Calculated properties

## HgGaSbTe (Pmn21), (010) surface
r²SCAN+rVV10 results
surface energy σ: 0.26 J/m^2

## Nd2Co3Al9 (Cmcm), (310) surface, no spin
r2SCAN results
surface energy σ: 1.61 J/m^2

## (100) NaPbF3 surface (No. 62)
r2SCAN results
surface energy σ: 0.32 J/m^2

## (211) Ra2Ge surface (No. 225)
r2SCAN results
surface energy σ: 0.46 J/m^2

## LuRu2Si2 (I4/mmm), (105) surface
r2SCAN results
surface energy σ: 1.86 J/m^2

## HgWN2 (P63/mmc), (0001) surface
r2SCAN results
remark: perhaps lowered by a distortion
surface energy σ: 0.36 J/m^2

## (10-12) Sc4SbS3 surface (No. 194)
r²SCAN+rVV10 results
surface energy σ: 1.09 J/m^2

## Sc2CoIn8 (P4/mmm), (001) surface, no spin
r2SCAN results
surface energy σ: 0.79 J/m^2

## (100) Cd2Zn surface (No. 225)
r2SCAN results
surface energy σ: 0.53 J/m^2

## Heusler Co2ZrSn (Fm-3m), (110) surface
r2SCAN results
surface energy σ: 1.95 J/m^2

## Sr2Ag12Al5 (R-3m), (21-31) surface
r2SCAN results
surface energy σ: 1.00 J/m^2

## (113) Hf3CoGe3 surface (No. 12), no spin
r2SCAN results
surface energy σ: 1.69 J/m^2

## (2-1-12) CuMn2O6 surface (No. 162)
r2SCAN results
surface energy σ: 0.99 J/m^2

## Li2Pt (P6/mmm), (10-10) surface
r2SCAN results
surface energy σ: 0.79 J/m^2

## (01-11) trigonal SrGe2 surface
r²SCAN+rVV10 results
surface energy σ: 0.73 J/m^2

## (210) FeCoP surface (No. 62)
r2SCAN results
surface energy σ: 1.65 J/m^2

## (11-1) Ca6Bi3O surface (No. 9)
r²SCAN+rVV10 results
surface energy σ: 0.65 J/m^2

## (103) Ga2TeS2 surface (No. 109)
r2SCAN results
surface energy σ: 0.57 J/m^2

## Ti2CuSb3 (P-4m2), (110) surface
r²SCAN+rVV10 results
surface energy σ: 0.87 J/m^2

## Mg2HgO3 (P-3m1), (10-12) surface
r2SCAN results
surface energy σ: 0.75 J/m^2

## (010) RbAgPS3 surface (No. 12)
r2SCAN results
surface energy σ: 0.19 J/m^2

## (110) pyrochlore Lu2Ti2O7 surface (No. 227)
r2SCAN results
surface energy σ: 1.34 J/m^2

## BaMn2Bi2 (P-3m1), (10-11) surface
r2SCAN results
surface energy σ: 0.35 J/m^2

## (111) β-Hf surface
r2SCAN results
remark: perhaps lowered by a distortion
surface energy σ: 1.54 J/m^2

## (110) BeAl2S4 surface (No. 121)
r2SCAN results
surface energy σ: 0.75 J/m^2

## (112) ThTiO4 surface (No. 88)
r2SCAN results
surface energy σ: 1.20 J/m^2

## (10-12) benitoite-type BaSnSi3O9 surface
r2SCAN results
remark: may be polar
surface energy σ: 1.40 J/m^2

## (110) Tl2MnSnTe4 surface (No. 121)
r2SCAN results
surface energy σ: 0.15 J/m^2

## (123) scheelite-type PbWO4 surface (No. 88)
r²SCAN+rVV10 results
surface energy σ: 0.50 J/m^2

## In4Te (I4/m), (501) surface
r²SCAN+rVV10 results
surface energy σ: 0.29 J/m^2

## BaSn3 (P63/mmc), (10-10) surface
r2SCAN results
surface energy σ: 0.41 J/m^2

## (121) Y2CuGe4O12 surface (No. 2)
r2SCAN results
surface energy σ: 0.95 J/m^2